formula, symmetry, functional, bulk modulus [GPa]
Mg6InAl, P4/mmm, PBEsol, 44